Simulation summary

ωB97M-V//r²SCAN+rVV10 gives tricarbonyl(trimethylenemethane)ruthenium adsorbed on dried non-crystalline SiO2 featuring exposed, strained Si sites and free OH groups at an areal density of 1.4 nm⁻² (1.45 nm² surface unit cell) (remark: not checked against measurements; one patch of a glass that a learned potential made; the slab has a lower form) an energy change on adsorption of the intact molecule (negative if bound) of -0.75 eV. rev-vdW-DF2//r²SCAN+rVV10 predicts that HfCl4 adsorbed on a full inhibitor layer of trimethoxy(propyl)silane (bound by Si(nPr)(OMe)3 → SiC6H15O3* + ½ H2; 1.9 per nm²), less one molecule per cell, on Ru(0001) (clean surface) (1.57 nm² surface unit cell) (remark: not checked against measurements) has an energy change on adsorption of the intact molecule (negative if bound) of -2.76 eV. r²SCAN+rVV10 predicts that tetrakis(dimethylamido)molybdenum adsorbed on a full inhibitor layer of acetic acid (bound by AcOH → C2H3O2* + ½ H2; 7.4 per nm²), less one molecule per cell, on W(110) (clean surface) (1.48 nm² surface unit cell) (remark: not checked against measurements) has an energy change on adsorption of the intact molecule (negative if bound) of -0.47 eV. ωB97M-V//r²SCAN+rVV10 predicts that MoO2Cl2 adsorbed on a full inhibitor layer of 1,2-ethanedithiol (bound by ethanedithiol + NH2* → C2H5S2* + NH3; 3.4 per nm²) on NH2/NH-terminated amorphous Si3N4 (4.3 NH2/nm², 4.3 NH/nm²) (1.16 nm² surface unit cell) (remark: not checked against measurements; one patch of a glass that a learned potential made; the reference layer relaxed to a lower form; the slab has a lower form) has an energy change on adsorption of the intact molecule (negative if bound) of -0.75 eV.